{"formula": "IrSi", "sg": "Pnma", "case": "Ar trapped at a vacancy of Si", "xc": "RPBE on rescaled r2SCAN geometries", "remark": "not checked against measurements; the small cell strains the interstitial, raising its energy", "log10 of the vacancy concentration per host atom required to trap 50% of the Ar at 100 °C": -40.1, "log10 of the vacancy concentration per host atom required to trap 50% of the Ar at 400 °C": -22.4, "log10 of the vacancy concentration per host atom required to trap 50% of the Ar at 800 °C": -14.2}
{"formula": "ZrSi₂ (zirconium disilicide)", "sg": "Cmcm", "case": "one Ar atom captured by the Si monovacancy, energetically preferred site on the Si sublattice", "xc": "r2SCAN+rVV10 on rescaled r2SCAN geometries", "remark": "not checked against measurements; includes the vacancy's move to another kind of site", "log10 of the vacancy concentration per host atom required to trap 50% of the Ar at 100 °C": -50.5, "log10 of the vacancy concentration per host atom required to trap 50% of the Ar at 400 °C": -28.2, "log10 of the vacancy concentration per host atom required to trap 50% of the Ar at 800 °C": -17.8}
{"formula": "TaC", "sg": "Fm-3m", "case": "Ar trapped at a vacancy of Ta", "xc": "r2SCAN+rVV10 on rescaled r2SCAN geometries", "remark": "not checked against measurements; the small cell strains the interstitial, raising its energy", "log10 of the vacancy concentration per host atom required to trap 50% of the Ar at 100 °C": -83.1, "log10 of the vacancy concentration per host atom required to trap 50% of the Ar at 400 °C": -45.5, "log10 of the vacancy concentration per host atom required to trap 50% of the Ar at 800 °C": -28.1}
{"formula": "Mo₃Si (trimolybdenum silicide)", "sg": "Pm3̄n", "case": "one Ar atom captured by the Si monovacancy", "xc": "r2SCAN meta-GGA", "remark": "not checked against measurements; the small cell strains the interstitial, raising its energy", "log10 of the vacancy concentration per host atom required to trap 50% of the Ar at 100 °C": -92.6, "log10 of the vacancy concentration per host atom required to trap 50% of the Ar at 400 °C": -51.9, "log10 of the vacancy concentration per host atom required to trap 50% of the Ar at 800 °C": -33.1}
{"formula": "TiSi₂ (titanium disilicide)", "sg": "Fddd", "case": "one Ar atom captured by the Si monovacancy", "xc": "RPBE on rescaled r2SCAN geometries", "remark": "not checked against measurements; the small cell strains the interstitial, raising its energy", "log10 of the vacancy concentration per host atom required to trap 50% of the Ar at 100 °C": -60.1, "log10 of the vacancy concentration per host atom required to trap 50% of the Ar at 400 °C": -33.4, "log10 of the vacancy concentration per host atom required to trap 50% of the Ar at 800 °C": -21.0}